Simulation summary

ordered InP₀.₂As₀.₈ (Cm, #8)
functional: PET-OMat-S+D3(BJ) (machine-learned potential)
frequency of the lowest Γ-point optical mode (negative values denote imaginary frequencies): 45.61 cm-1

LiPdGa₂ (Fm3̄m, #225), at 10 GPa
functional: LDA
frequency of the lowest Γ-point optical mode (negative values denote imaginary frequencies): 184.9 cm-1

Sn₃PtS₈ (R3̄m, #166), -0.8% biaxial strain in the (0001) plane
functional: vdW-DF
frequency of the lowest Γ-point optical mode (negative values denote imaginary frequencies): 68.30 cm-1

GeZr₂O₆ (C222, #21)
functional: rigid-ion Morse (force field)
frequency of the lowest Γ-point optical mode (negative values denote imaginary frequencies): 21.03 cm-1

R8 Si (R-3)
functional: LDA
frequency of the lowest Γ-point optical mode (negative values denote imaginary frequencies): 123.1 cm-1

TaMoC₂ (P4/mmm, #123)
functional: PET-OMat-S (machine-learned potential)
frequency of the lowest Γ-point optical mode (negative values denote imaginary frequencies): 71.46 cm-1

hcp Mg (P63/mmc), +3% biaxial strain in the (10-10) plane, other dimensions held
functional: r²SCAN
frequency of the lowest Γ-point optical mode (negative values denote imaginary frequencies): 120.7 cm-1

Ti₂CSi (Pmmn, #59)
functional: PET-OMat-S (machine-learned potential)
frequency of the lowest Γ-point optical mode (negative values denote imaginary frequencies): -131.3 cm-1

PbSiCSn (Pmn2₁, #31)
functional: MACE-MPA-0 (machine-learned potential)
frequency of the lowest Γ-point optical mode (negative values denote imaginary frequencies): 26.34 cm-1

aluminum nitride (P6₃/mmc, #194), +0.75% uniaxial strain along [11-20]
functional: MEAM (force field)
frequency of the lowest Γ-point optical mode (negative values denote imaginary frequencies): 149.5 cm-1

Zr₂FeAu₃ (R3̄m, #166)
functional: PET-OMat-S (machine-learned potential)
frequency of the lowest Γ-point optical mode (negative values denote imaginary frequencies): -51.05 cm-1

MgZn₆O₇ (Cm, #8)
functional: SevenNet-0 (machine-learned potential)
frequency of the lowest Γ-point optical mode (negative values denote imaginary frequencies): 90.04 cm-1

hcp Y (P63/mmc), +1.5% uniaxial strain along [11-20]
functional: LDA
frequency of the lowest Γ-point optical mode (negative values denote imaginary frequencies): 87.43 cm-1

Cd3GaN (Pm-3m)
functional: GGA-PBE
frequency of the lowest Γ-point optical mode (negative values denote imaginary frequencies): -34.45 cm-1

PtNiCu2Al4 (Pmm2)
functional: PET-OMat-S (machine-learned potential)
frequency of the lowest Γ-point optical mode (negative values denote imaginary frequencies): 63.73 cm-1

Pb₂SnTiO₆ (R3m, #160)
functional: SevenNet-l3i5 (machine-learned potential)
frequency of the lowest Γ-point optical mode (negative values denote imaginary frequencies): -74.50 cm-1

ordered ZnS₀.₅Se₀.₅ (P4̄m2, #115), +2.4% biaxial strain in the (110) plane, other dimensions held
functional: GGA-PBE
frequency of the lowest Γ-point optical mode (negative values denote imaginary frequencies): 79.75 cm-1

Sc₂AlN₃ (C2/m, #12)
functional: PET-OMAD-S (machine-learned potential)
frequency of the lowest Γ-point optical mode (negative values denote imaginary frequencies): 103.4 cm-1

MgCuAl₄O₈ (F4̄3m, #216)
functional: SevenNet-0 (machine-learned potential)
frequency of the lowest Γ-point optical mode (negative values denote imaginary frequencies): 145.3 cm-1

CuInCl₄ (C2/m, #12)
functional: LDA
frequency of the lowest Γ-point optical mode (negative values denote imaginary frequencies): 13.48 cm-1

ordered In₀.₅Ga₀.₅Te (I4/mcm, #140), +3.6% biaxial strain in the (001) plane, other dimensions held
functional: r²SCAN
frequency of the lowest Γ-point optical mode (negative values denote imaginary frequencies): -36.40 cm-1

ordered In₀.₆Al₀.₄P₀.₈Sb₀.₂ (P1, #1), on the lattice of In3Al2As4Sb
functional: PET-OMAD-S (machine-learned potential)
frequency of the lowest Γ-point optical mode (negative values denote imaginary frequencies): 57.79 cm-1

RbLi₂SrSe₄ (I4mm, #107)
functional: PET-OMat-S (machine-learned potential)
frequency of the lowest Γ-point optical mode (negative values denote imaginary frequencies): 43.58 cm-1

YSc2In2N5 (Imm2), +1.6% biaxial strain in the (001) plane
functional: GGA-PBEsol
frequency of the lowest Γ-point optical mode (negative values denote imaginary frequencies): 94.11 cm-1

ordered Ga₀.₅Al₀.₅As₀.₅Sb₀.₅ (R3m, #160), +2% biaxial strain in the (10-10) plane
functional: GGA-PBE
frequency of the lowest Γ-point optical mode (negative values denote imaginary frequencies): 49.78 cm-1

PtRuNi₂Si₄ (Pm, #6)
functional: MACE-MPA-0 (machine-learned potential)
frequency of the lowest Γ-point optical mode (negative values denote imaginary frequencies): 92.26 cm-1

TlInP₂ (R3m, #160), -2% biaxial strain in the (11-20) plane
functional: GGA-PBE
frequency of the lowest Γ-point optical mode (negative values denote imaginary frequencies): 40.32 cm-1

cadmium telluride, -2.4% biaxial strain in the (001) plane
functional: PBE+D3(BJ)
frequency of the lowest Γ-point optical mode (negative values denote imaginary frequencies): 148.5 cm-1

NiAl₂ (P3̄m1, #164), -0.8% uniaxial strain along [0001]
functional: GGA-PBEsol
frequency of the lowest Γ-point optical mode (negative values denote imaginary frequencies): 175.2 cm-1

fluorite calcium fluoride, -1% biaxial strain in the (111) plane
functional: r²SCAN
frequency of the lowest Γ-point optical mode (negative values denote imaginary frequencies): 255.7 cm-1
ε∞ (isotropic average): 2.199
experiment: unstrained CaF2 (Fm-3m): electronic permittivity 2.056 (at visible frequencies)

ordered Hf₀.₂₅Zr₀.₇₅Se₂ (P4̄m2, #115)
functional: GGA-PBE
frequency of the lowest Γ-point optical mode (negative values denote imaginary frequencies): -51.54 cm-1

sulfur (P3₁21, #152), +0.8% biaxial strain in the (11-20) plane
functional: PET-OMat-S+D3(BJ) (machine-learned potential)
frequency of the lowest Γ-point optical mode (negative values denote imaginary frequencies): 131.2 cm-1